{"compound": "monoclinic HfO2", "space_group": "P21/c", "system": "P on O's site, on the O site with 3 Hf neighbours at a mean 2.08 Å, net spin 0 μB at charge +1 and 1 μB at charge 0", "method": "HSE06", "remark": "it has rearranged away from the named sites; a lower electronic state was found; one charge is never the lowest (negative U); other motions may carry the capture; the carrier changes its orbital on the way; the host also self-traps holes; such barriers missed their lab check, and real ones can be far lower", "Marcus barrier for hole capture in charge state 0 [eV]": 0.39}
{"compound": "4H-SiC", "space_group": "P63mc", "system": "S on Si's site, on the quasi-cubic site of Si, net spin 1 μB at charge +1 and 0 μB at charge 0", "method": "DD-r2SCAN", "remark": "the same atoms are lower as another defect; such barriers missed their lab check, and real ones can be far lower", "nonradiative electron capture barrier in the Marcus approximation, charge state +1 before capture [eV]": 0.24, "classical hole capture barrier at charge 0 from the configuration coordinate diagram [eV]": 2.34, "Marcus barrier for hole capture in charge state 0 [eV]": 2.16}
{"compound": "diamond cubic Si", "space_group": "Fd-3m", "system": "Pd on Si's site next to interstitial H, net spin 0 μB at charge +1 and 1 μB at charge 0", "method": "HISS", "remark": "such barriers missed their lab check, and real ones can be far lower", "nonradiative electron capture barrier in the Marcus approximation, charge state +1 before capture [eV]": 1.04, "Marcus barrier for hole capture in charge state 0 [eV]": 0.38}
{"compound": "β-silicon nitride", "system": "hydrogen-oxygen pair (H_i–O_i), spin state with total moment 1 μB for defect charge 0 and 0 μB for defect charge -1, metastable form of the defect at charge -1", "method": "HISS", "remark": "one charge is never the lowest (negative U); such barriers missed their lab check, and real ones can be far lower", "nonradiative electron capture barrier in the Marcus approximation, charge state 0 before capture [eV]": 1.83, "Marcus barrier for hole capture in charge state -1 [eV]": 0.01}